Within HSE06, Ti₁₅Hf₈PdO₄₈ [Cm] is found to have a calculated bandgap of 3.38 eV.

In₂CdSe₄ [P4₁22] was studied in r2SCAN+rVV10, where its compression modulus equals 64 GPa.

Within r2SCAN, the (112) facet of Al₃BC₃ [Imm2] (remark: perhaps lowered by a distortion) is found to have a surface formation energy of 1.61 J m-2.

Within LDA, PtIrOsMo [P2/m] is found to have a mass density of 19.69 g/cm3 and a D(E_F) of 0.70 per eV per atom.